F⁻ formation from gaseous WH2F by electron-induced ion-pair dissociation, leaving a rearranged WH2⁺ fragment by ωB97M-V//ωB97X-D3(BJ) (remark: not checked against measurements) => thermochemical onset at 0 K 10.84 eV
diamond cubic Si (space group Fd-3m), vacancy of Si next to interstitial F, charge 0, spin 1/2, about Cs symmetry, nucleus: Si with 4 Si at 2.35 to 2.36 Å, 3.72 Å from the atom with the most spin by r²SCAN on HSE06 geometries (remark: the isotropic part lacks core polarization) => ²⁹Si isotropic hyperfine coupling constant -39.1 MHz, A_dip(²⁹Si) (A∥ = A_iso + 2A_dip) -4.49 MHz
clean (110) facet of W, tetrakis(dimethylamido)hafnium adsorbed on a full inhibitor layer of ethanol (bound by EtOH → C2H5O* + ½ H2; 6.7 per nm²), 1.48 nm² cell by r²SCAN+rVV10 (remark: not checked against measurements) => non-dissociative adsorption energy (negative if bound) -0.73 eV
clean (0001) facet of Ru, reaction AlCl3 → AlCl2* + Cl* at a full inhibitor layer of aniline (bound by aniline → C6H6N* + ½ H2; 1.9 per nm²), 1.57 nm² cell by r²SCAN+rVV10 (remark: an unconfirmed saddle) => TS bond length of the reacting Al–Cl pair 2.81 angstrom, TS bond length of the reacting Al–Ru pair 3.42 angstrom, TS bond length of the reacting Cl–Ru pair 2.74 angstrom
bixbyite In2O3, Al_In–N_O center, in its lowest form at each charge by DD-r²SCAN (remark: not checked against measurements) => relaxation volume ΔV_rel of the +2 charge state, Fermi energy at the valence band edge -1.9 Å^3, relaxation volume in charge state +2 with the Fermi level at the conduction band minimum 9.5 Å^3
initially bare AlN(10-10), after adsorbing 13.0 Cl per nm², reaction Cl(g) → Cl(surface), 0.93 nm² cell by r²SCAN+rVV10 (remark: not checked against measurements; a rebuilt layer, which a real surface needn't reach) => integral reaction energy at this coverage, averaged from zero coverage -2.61 eV
(0001)-cut slab of B4 (wurtzite, P63mc) ZnO with 3 cationic layers and vacuum on both sides, 2×2 cell, with 1 × (O²⁻ added on the positive face and O²⁻ taken off on the negative face) per 36 Å² cell by r²SCAN+rVV10 (remark: not checked against measurements) => relative polar displacement (film center/bulk, along P_bulk) 100 %, magnitude of the in-plane cation off-centering relative to the anions at the slab center 0.012 angstrom, cation off-centring towards the positive face, measured relative to the anions at the film centre 0.627 angstrom
non-crystalline In–Ga–Zn oxide with [In]:[Ga]:[Zn] = 1:3:2, O atom (bonded to 1 Ga and 2 Zn; to 1 Ga and 3 Zn without the defect; 2.23 Å from the defect) at interstitial H (charge +1; as a hydroxyl; nearest metals Zn at 2.4 Å, Zn at 2.5 Å, In at 2.6 Å, Zn at 2.7 Å and Zn at 3.0 Å) by HSE06 on r²SCAN geometries (remark: such values missed their lab check; a learned potential made the glass) => ¹⁷O C_Q 2.79 MHz
B2 LiPd, r2SCAN structure by GGA-PBEsol => average Fermi velocity 9.47 ×10⁵ m/s
free-standing (100) slab of polar orthorhombic (Pca21) HfO2 with 6 cation layers, polar axis c, 1×2 cell, bare by HSE06 on r²SCAN+rVV10 geometries (remark: not checked against measurements; the k-mesh can miss a band edge) => electron affinity from the bulk CBM, averaged over both surfaces 2.63 eV
I atom transfer from adsorbed TaI2 to the Al-terminated Al3Ta(110) surface, leaving TaI* by harmonic transition-state theory on optB88-vdW//rev-vdW-DF2 (remark: the same calculation in rev-vdW-DF2 missed its lab check on barriers) => log10 of the rate constant of the forward reaction in s⁻¹ at 200 °C 5.3, log10 of the rate constant of the forward reaction in s⁻¹ at 300 °C 6.5, log10 of the rate constant of the forward reaction in s⁻¹ at 400 °C 7.3, log10 of the reverse rate coefficient in s⁻¹ per surface site at 300 °C, for unit coverages of the reacting species 10.9
the gas-phase reaction SiH2Br2 + HF → SiHFBr2 + H2 by ωB97M-V//PBE0-D3(BJ) (remark: not checked against measurements; the barrier from the reactants' complex may be much higher) => ΔH^‡ at 298 K for one step, referenced to isolated reactants 125.1 kJ/mol, ΔG‡ (298 K, 1 bar), one step, relative to separated reactants 164 kJ/mol, ΔG‡ (500 K, 1 bar), one step, relative to separated reactants 191 kJ/mol, ΔG‡ (700 K, 1 bar), one step, relative to separated reactants 219 kJ/mol
amorphous Si2N2O surface terminated with 1.7 NH2, 3.4 OH and 3.4 NH groups per nm², reaction O-H* + BCl3 → O-BCl2* + HCl, 1.18 nm² cell by ωB97M-V//r²SCAN+rVV10 (remark: r2SCAN+rVV10 missed its lab check on barriers; a lower path may exist; a proton moves first, over the path's highest saddle; includes a surface proton's move; its edge-sharing tetrahedra may be unusually reactive; one patch of a glass that a learned potential made; the slab has a lower form) => activation energy from the adsorbed state 0.28 eV
reaction chain-C6* → CCCCC* + C* on Ru/Si-terminated CsCl-type RuSi(110), chain-C6: a chain of bare carbon atoms by harmonic transition-state theory on RPBE//rev-vdW-DF2 (remark: the surface itself rearranges; a much lower path may exist) => log10 of the rate constant of the forward reaction in s⁻¹ at 200 °C -8.6, log10 of the rate constant of the forward reaction in s⁻¹ at 300 °C -4.8, log10 of the rate constant of the forward reaction in s⁻¹ at 400 °C -2.2, log10 of the reverse rate coefficient in s⁻¹ per surface site at 300 °C, for unit coverages of the reacting species 2.3
beta-Si3N4, Ti_i defect, net spin 2 μB at charge 0 and 1 μB at charge -1, in a metastable form at charge -1 by HSE06 (remark: one charge is never the lowest (negative U)) => (0/-1) acceptor level above the valence band 5.45 eV, (0/-1) acceptor level below the conduction band 0.32 eV
tetragonal intermetallic YZnSn2 (space group No. 129), r2SCAN structure by r²SCAN => ballistic conductance per unit area across the (001) plane 0.361 ×10¹⁵ S/m², ballistic conductance per unit area across the (100) plane 0.565 ×10¹⁵ S/m², ballistic conductance per unit area across the (110) plane 0.516 ×10¹⁵ S/m², ballistic conductance per unit area across the (101) plane 0.541 ×10¹⁵ S/m², ballistic conductance per unit area across the (111) plane 0.507 ×10¹⁵ S/m²